DFT results

Q: What does transition-state theory on optB88-vdW//r²SCAN+rVV10 give for the reaction O-H* + GeCl4 → O-GeCl3* + HCl on OH-terminated amorphous SiO2 (4.1 OH nm⁻²) (1.45 nm² surface unit cell, gas-phase pressure of 10 Pa) (remark: not checked against measurements; one patch of a glass that a learned potential made; the slab has a lower form)?
A: The Arrhenius activation energy for product desorption into the gas phase at 250 °C is 0.30 eV and the log10 of the rate coefficient for desorption of the gaseous product in s⁻¹ at 250 °C is 12.4.

Task: estimate the transition-state theory on optB88-vdW//r²SCAN+rVV10 result for the reaction O-H* + Ru(dmpd)2 → O-Ru(dmpd)* + Hdmpd (Ru(dmpd)2 = bis(2,4-dimethylpentadienyl)ruthenium) on beta-Si3N4 (0001) with 6.0 OH and 6.0 NH groups per nm² (1.50 nm² surface unit cell, gas-phase pressure of 10 Pa) (remark: not checked against measurements; the slab has a lower form).
Answer: Arrhenius activation energy for product desorption into the gas phase at 250 °C 1.22 eV and log10 of the rate coefficient for desorption of the gaseous product in s⁻¹ at 250 °C 8.6

Q: What does transition-state theory on r²SCAN+rVV10 give for the reaction O-H* + SiMe3(OMe) → O-SiMe3* + MeOH (SiMe3(OMe) = methoxytrimethylsilane) on amorphous HfO2 with 6.7 OH per nm² (1.19 nm² cell, gas at 10 Pa) (remark: not checked against measurements; one patch of a glass that a learned potential made)?
A: The Arrhenius activation energy for product desorption into the gas phase at 250 °C is 0.69 eV, the log10 of the pre-exponential factor for product desorption in s⁻¹ at 250 °C is 18.3 and the log10 of the rate coefficient for desorption of the gaseous product in s⁻¹ at 250 °C is 11.6.

Q: What does transition-state theory on r²SCAN+rVV10 give for the reaction O-H* + GaMe3 → O-GaMe2* + CH4 (GaMe3 = trimethylgallium) at a full inhibitor layer of aniline (bound by aniline + OH* → C6H6N* + H2O; 4.5 per nm²), less one molecule per cell, on amorphous Al2O3 with 7.2 OH per nm² (1.11 nm² cell, gas at 10 Pa) (remark: not checked against measurements; one patch of a glass that a learned potential made; the slab has a lower form; with estimated vibrations)?
A: The Arrhenius activation energy for product desorption into the gas phase at 250 °C is 0.07 eV, the log10 of the pre-exponential factor for product desorption in s⁻¹ at 250 °C is 12.5 and the log10 of the rate coefficient for desorption of the gaseous product in s⁻¹ at 250 °C is 11.8.

Q: What does transition-state theory on r²SCAN+rVV10 give for the reaction Ru(tmm)(CO)3 → Ru(tmm)(CO)2* + CO (Ru(tmm)(CO)3 = tricarbonyl(trimethylenemethane)ruthenium) at a full inhibitor layer of pyridine (bound by pyridine + H* → C5H6N*; 1.4 per nm²) on amorphous TiO2 with 4.1 OH per nm² (1.46 nm² cell, gas at 10 Pa) (remark: not checked against measurements; one patch of a glass that a learned potential made; the reference layer relaxed to a lower form; the separated products may be too high; with estimated vibrations)?
A: The Arrhenius activation energy for product desorption into the gas phase at 250 °C is 0.18 eV, the log10 of the pre-exponential factor for product desorption in s⁻¹ at 250 °C is 14.3 and the log10 of the rate coefficient for desorption of the gaseous product in s⁻¹ at 250 °C is 12.6.

Q: What does transition-state theory on optB88-vdW//r²SCAN+rVV10 give for the reaction O-H* + Ru(EtCp)2 → O-Ru(EtCp)* + EtCpH (Ru(EtCp)2 = bis(ethylcyclopentadienyl)ruthenium) at a full inhibitor layer of acetic acid (bound by AcOH + OH* → C2H3O2* + H2O; 3.4 per nm²), less one molecule per cell, on amorphous WO3 with 4.1 OH/nm² (model of the native oxide on W) (1.46 nm² surface unit cell, gas-phase pressure of 10 Pa) (remark: not checked against measurements; one patch of a glass that a learned potential made; the separated products may be too high; with estimated vibrations)?
A: The Arrhenius activation energy for product desorption into the gas phase at 250 °C is 0.87 eV and the log10 of the rate coefficient for desorption of the gaseous product in s⁻¹ at 250 °C is 11.2.